{"formula": "Sr2H3B5O11", "sg": "C2", "case": "neutral B vacancy (site 1 of 3), 42-atom cell, from the pure elements", "xc": "MACE-MPA-0 (machine-learned potential)", "E_form [eV]": 10.65}
{"formula": "Zr3Ta5C8", "sg": "Cm", "case": "neutral O interstitial, 48-atom cell, from the pure elements", "xc": "DFT (PBEsol)", "E_form [eV]": 1.13}
{"formula": "InAlS3", "sg": "No. 12", "case": "neutral aluminum interstitial, 30-atom cell, chemical potentials of the pure elements", "xc": "HSE06+D3(BJ)", "remark": "doubtful: it includes the strain energy of another functional's geometry", "E_form [eV]": -1.14}
{"formula": "CaPd4Ga2Al", "sg": "R-3m", "case": "neutral Ga vacancy, 32-atom cell, from the pure elements", "xc": "r²SCAN-L", "remark": "doubtful: it includes the strain energy of another functional's geometry", "E_form [eV]": 1.79}
{"formula": "La2Pd4Sb3As", "sg": "No. 115", "case": "neutral antimony-on-palladium antisite defect (site 3 of 3), 30-atom cell, chemical potentials of the pure elements", "xc": "DFT (PBEsol)", "E_form [eV]": 2.94}
{"formula": "MgCdZn8Te10", "sg": "No. 1", "case": "neutral tellurium vacancy (site 7 of 10), 40-atom cell, chemical potentials of the pure elements", "xc": "r2SCAN meta-GGA", "E_form [eV]": 3.36}
{"formula": "KTaO3", "sg": "No. 12", "case": "neutral lithium interstitial, 30-atom cell, chemical potentials of the pure elements", "xc": "DFT (PBEsol)", "E_form [eV]": 0.42}
{"formula": "TiNi5Si", "sg": "P4/mmm", "case": "neutral Si-on-Ti antisite, 28-atom cell, from the pure elements", "xc": "r2SCAN meta-GGA", "E_form [eV]": 0.15}
{"formula": "SrCo2Ga3", "sg": "No. 63", "case": "neutral strontium vacancy, 24-atom cell, chemical potentials of the pure elements", "xc": "r2SCAN meta-GGA", "E_form [eV]": 1.95}
{"formula": "Ba2Pt4NiGe3", "sg": "No. 115", "case": "neutral platinum vacancy (site 1 of 3), 30-atom cell, chemical potentials of the pure elements", "xc": "r²SCAN+rVV10", "E_form [eV]": 1.44}
{"formula": "Al2SnWO8", "sg": "Cm", "case": "neutral Al interstitial, 36-atom cell, from the pure elements", "xc": "DFT (PBEsol)", "E_form [eV]": -3.29}
{"formula": "Hf2Zr3C2N3", "sg": "Cm", "case": "neutral N vacancy (site 3 of 3), 30-atom cell, from the pure elements", "xc": "r2SCAN meta-GGA", "E_form [eV]": 3.26}
{"formula": "NaMgSO4F", "sg": "C2/c", "case": "neutral F vacancy, 32-atom cell, from the pure elements", "xc": "LAK", "remark": "doubtful: it includes the strain energy of another functional's geometry", "E_form [eV]": 7.27}
{"formula": "Ba6AgN", "sg": "No. 148", "case": "neutral nitrogen vacancy, 32-atom cell, chemical potentials of the pure elements", "xc": "DFT (PBEsol)", "E_form [eV]": 1.37}
{"formula": "Y2Ni4Ge3Si", "sg": "P-4m2", "case": "neutral Ni vacancy (site 1 of 3), 30-atom cell, from the pure elements", "xc": "HSE06 hybrid DFT", "remark": "doubtful: it includes the strain energy of another functional's geometry", "E_form [eV]": 1.35}
{"formula": "Ti2Te", "sg": "No. 139", "case": "neutral titanium vacancy, 27-atom supercell, Ti-rich conditions", "xc": "HSE06 hybrid DFT", "remark": "doubtful: it includes the strain energy of another functional's geometry", "E_form [eV]": 0.90}